Relaxed structures from a DFT study of Hf on Si's site next to N on O's site in SiO2 (P3221)

They can include metastable forms, forms that only their symmetry keeps from distorting, and reference structures, such as a clean host or a free molecule. Many lattices were held, and may come from another functional. Learned potentials proposed many of the starting structures, and made any amorphous part.

A supercell with the defect (1 Hf, 1 N, 95 O and 47 Si atoms, charge +1, net moment 2 μB), relaxed in HSE06:
144
Lattice="-12.2981 4.2602 0 -2.4596 -12.7805 0 7.3788 4.2602 10.8321" pbc="T T T"
Si -6.083 -10.514 0.006
Si -8.422 -6.288 0.007
Si -1.218 -2.005 0.011
Si -8.544 2.227 0.019
O -6.963 -5.984 0.61
O -2.242 -5.998 0.555
Hf -13.38 -5.405 0.587
O -4.695 -1.818 0.644
O -12.048 2.501 0.628
O -4.631 -10.299 0.681
O -11.527 -5.821 0.744
O -7.105 2.467 0.677
O -9.747 -1.823 0.821
O -12.203 -2.833 0.976
O -7.196 -2.473 1.088
O -9.593 1.714 1.127
O -9.27 -6.914 1.244
O -4.586 -6.754 1.185
O -2.22 -2.493 1.177
O -4.631 1.775 1.162
O -2.226 -10.906 1.482
Si -1.273 -6.585 1.685
Si -6.048 -6.52 1.828
Si -3.69 -2.295 1.809
Si -11.042 1.983 1.776
Si -6.077 1.997 1.827
Si -3.764 -10.795 1.945
Si -10.704 -6.604 1.892
Si -8.59 -2.271 1.856
O -1.838 -8.08 2.216
O -11.498 -7.931 2.346
O -6.577 -7.909 2.438
O 0.714 -3.658 2.407
O -8.988 -3.679 2.528
O -4.172 -3.683 2.47
O -6.574 0.612 2.474
O -1.812 0.579 2.497
O -1.046 -5.558 2.885
O 1.351 -1.135 2.909
O -6.012 -5.434 3.021
O -3.666 -1.19 2.985
O -8.469 -1.131 2.988
O -6.005 3.134 2.97
O -3.788 -9.643 3.1
O -10.657 -5.611 3.163
Si -10.002 4.276 3.518
Si -7.504 -8.524 3.61
Si -2.721 -8.549 3.593
Si -0.165 -4.358 3.558
Si -7.521 0.003 3.629
Si -9.855 -4.329 3.718
Si -5.098 -4.27 3.656
Si -2.71 -0.09 3.658
O -3.479 -7.291 4.219
O -1.132 -3.275 4.249
O 1.39 1.183 4.159
O -8.406 -7.368 4.279
O -10.915 -3.25 4.274
O -6.034 -3.132 4.304
O -3.604 1.05 4.348
O -8.443 1.163 4.259
O -1.655 -9.128 4.644
O 0.804 -4.987 4.673
O -1.72 -0.755 4.741
O -4.093 3.611 4.744
O -9.091 3.682 4.695
O -4.16 -4.862 4.833
O -6.593 -0.622 4.787
O -8.89 -4.836 4.902
Si 1.323 2.278 5.339
Si 1.32 -6.335 5.381
Si -3.595 -6.232 5.449
Si -1.162 -2.12 5.382
Si -6.07 -1.989 5.447
Si -3.631 2.234 5.438
Si -8.521 2.341 5.358
Si -8.48 -6.288 5.475
O -7.056 2.729 5.916
O 0.305 -1.851 5.986
O -9.513 -1.818 5.993
O 2.764 2.527 6.006
O -2.133 -5.986 6.066
O -4.594 -1.76 6.059
O -2.181 2.452 6.097
O -7.039 -6.119 6.159
O 0.305 1.801 6.491
O -4.57 -6.777 6.624
O 0.32 -6.773 6.564
O -2.144 -2.594 6.572
O 2.804 -2.402 6.555
O -4.669 1.81 6.594
O -7.09 6.005 6.577
O -7.044 -2.433 6.661
Si -6.152 2.137 7.111
Si -1.123 -6.5 7.219
Si -3.578 -2.254 7.206
Si -8.545 -2.222 7.216
Si 1.327 -2.235 7.179
Si -1.118 1.992 7.217
Si 3.748 2.032 7.191
Si -6.018 -6.562 7.31
O -6.884 0.789 7.584
O 0.873 -3.63 7.849
O -1.668 -7.872 7.853
O 3.284 -7.85 7.919
O -4.149 -3.597 7.901
O -1.545 0.592 7.895
O 3.201 0.675 7.86
O -4.045 4.864 8.029
O 3.713 -5.307 8.328
O 1.322 -1.082 8.312
O -6.064 3.178 8.338
O 3.825 3.178 8.322
O -5.986 -5.374 8.43
O -1.024 -5.378 8.369
O -3.459 -1.138 8.357
O -1.05 3.124 8.366
Si 4.56 -4.035 8.819
Si 2.296 -8.495 9.021
Si -0.074 -4.244 9.002
Si -2.504 -0.032 9.029
Si 2.224 0.068 8.99
Si -0.143 4.288 9.009
Si -5.007 -4.277 9.057
Si -5.111 4.243 9.076
O 3.604 -2.94 9.52
O -1.008 -3.094 9.634
O -3.463 1.119 9.621
O 1.268 1.213 9.595
O -1.102 5.425 9.638
O 1.357 -7.364 9.672
O -6.052 5.389 9.692
N -5.837 -2.924 9.921
O -6.663 -0.186 9.939
O -4.111 -4.872 10.237
O 0.829 -4.86 10.188
O -1.647 -0.658 10.243
O 3.108 -0.508 10.222
O 5.66 3.634 10.188
O 0.774 3.704 10.2
O -4.298 3.527 10.278
Si 3.644 -1.917 10.772
Si -3.704 2.142 10.828
Si 1.232 2.283 10.805

A supercell with the defect (1 Hf, 1 N, 95 O and 47 Si atoms, charge +1), relaxed in HSE06:
144
Lattice="-12.2981 4.2602 0 -2.4596 -12.7805 0 7.3788 4.2602 10.8321" pbc="T T T"
Si -3.703 -6.224 0.037
Si -10.984 -2.151 0.009
Si -1.111 -2.055 0.012
Si -6.104 -1.972 0.005
Si -8.488 -6.38 0.071
O -2.505 -10.541 0.428
O -6.983 -6.247 0.6
O -2.187 -6.055 0.561
O -9.506 -2.016 0.585
O -4.636 -1.725 0.605
O -7.126 2.606 0.624
O -4.935 -9.872 0.734
O -11.754 -5.957 0.738
O -12.023 2.549 0.752
O -12.053 -2.492 1.141
O -2.194 -2.528 1.104
O -4.75 1.742 1.125
O -9.549 1.808 1.077
O -7.043 -2.538 1.197
O -9.391 -6.796 1.332
O -4.561 -6.798 1.277
Si -3.719 -10.514 1.557
Si -1.207 -6.439 1.786
Si -8.513 -2.363 1.822
Si -3.621 -2.201 1.766
Si -10.95 2.018 1.828
Si -6.175 2.046 1.799
Si -10.871 -6.571 1.939
Si -6.045 -6.588 1.877
O -1.68 0.808 2.145
O -11.417 0.596 2.428
O -6.738 0.677 2.425
O -11.423 -7.962 2.525
O -1.619 -7.78 2.542
O -9.019 -3.719 2.522
O -4.171 -3.522 2.497
O -6.547 -7.907 2.651
O -1.149 -5.235 2.843
O -3.463 -1.013 2.844
O -3.389 -9.654 2.857
O -6.043 -5.343 2.902
O -8.523 -1.177 2.912
O 1.487 -1.196 3.047
O -6.058 3.152 2.966
O -10.863 -5.493 3.134
Si -2.513 0.164 3.393
Si -2.557 -8.518 3.61
Si -5.088 -4.251 3.6
Si -0.142 -4.201 3.555
Si -7.6 -0.036 3.579
Si -7.599 -8.535 3.707
Si -9.971 -4.284 3.702
Si -9.864 4.186 3.71
O -3.62 -7.49 4.245
O -10.965 -3.136 4.236
O -1.002 -2.989 4.172
O -3.474 1.211 4.169
O -8.542 -7.373 4.31
O -8.56 1.024 4.312
O 1.485 1.064 4.338
O -6.03 -3.189 4.357
O -1.484 -0.433 4.492
O -4.119 -4.943 4.689
O 0.685 -4.905 4.741
O -6.589 -0.657 4.678
O -1.639 -9.183 4.754
O -9.05 -4.838 4.904
O -8.922 3.537 4.868
O -4.369 3.533 4.942
Si -1.064 -1.791 5.242
Si -3.63 -6.322 5.353
Si 1.248 -6.264 5.383
Si -6.122 -1.998 5.428
Si 1.317 2.227 5.438
Si -8.559 -6.26 5.483
Si -8.586 2.091 5.518
Si -3.714 2.154 5.458
O -2.135 -6.142 5.915
O -9.575 -1.752 5.971
O 0.328 -1.56 6.009
O -7.069 -6.06 6.05
O -4.688 -1.723 6.127
O -2.292 2.471 6.146
O 2.731 2.487 6.153
O -7.184 2.04 6.318
O -2.128 -2.196 6.395
O 0.227 1.764 6.542
O -4.596 -6.773 6.559
O 0.304 -6.747 6.601
O 2.62 -2.592 6.613
O -7.14 -2.383 6.612
O -4.667 1.458 6.604
O -7.081 6.027 6.666
Si -3.545 -2.285 7.098
Si -1.196 -6.557 7.155
Si -6.043 -6.506 7.204
Si -8.629 -2.208 7.188
Si 1.193 -2.191 7.22
Si -1.19 2.044 7.231
Si 3.753 2.005 7.299
Si -6.049 1.749 7.406
O -3.843 -3.763 7.654
O 0.507 -3.522 7.799
O -1.659 -7.931 7.858
O 3.203 -7.845 7.864
O -1.678 0.665 7.947
O -4.087 4.913 7.893
O 3.265 0.618 7.964
O -1.286 -5.376 8.249
O -5.938 -5.306 8.28
O 3.613 -5.276 8.287
O -5.911 3.043 8.349
O -3.492 -1.234 8.423
O 1.327 -1.103 8.402
O -6.413 0.449 8.438
O -1.111 3.156 8.385
O 3.806 3.155 8.428
Si -4.905 -4.2 8.827
Si -0.362 -4.26 8.933
Si 2.346 -8.527 9.049
Si -4.972 4.177 9.009
Si -0.164 4.293 9.027
Si -2.47 -0.1 9.073
Si 2.253 0.03 9.075
Si 4.453 -4.314 9.238
O -5.619 -2.812 9.216
O 3.623 -2.992 9.608
O 1.301 1.199 9.643
O -1.082 5.478 9.609
O -1.283 -3.181 9.701
O 1.488 -7.406 9.809
O -3.676 0.756 9.834
O -5.863 5.241 9.803
O 0.583 -4.947 10.023
Hf -5.181 -1.103 9.965
O -3.955 3.42 10.013
O -4.131 -4.797 10.106
O 5.812 3.537 10.076
O -1.562 -0.704 10.235
O 0.703 3.67 10.237
O 3.104 -0.566 10.318
N 5.206 -5.048 10.589
Si 1.154 -6.21 10.821
Si -1.172 6.601 10.766
